Computed values

GeIrTi (No. 189)
functional: r²SCAN
lattice constant a: 6.408 Å
lattice constant c: 3.863 Å
density: 11.34 g/cm³
mean distance to the nearest neighbour: 2.542 Å
mean distance from Ge to its 9 nearest neighbours: 2.612 Å

A15 SbV3 (No. 223)
functional: r²SCAN
lattice constant a: 4.905 Å
expt.: a = 4.941 Å (A15)

C3GeTi4 (No. 194), point defect Hf_Ti (6-fold site), 3.12% Hf-doped
functional: r²SCAN
lattice constant a: 3.097 Å
lattice constant c: 22.79 Å
mean distance from the doped site to its 6 nearest neighbours: 2.243 Å
change in volume per atom: 0.742 %

SSiY2 (No. 141)
functional: r²SCAN
lattice constant a: 5.705 Å
lattice constant c: 11.45 Å
density: 4.243 g/cm³
mean distance to the nearest neighbour: 2.853 Å
shortest distance between two atoms: 2.853 Å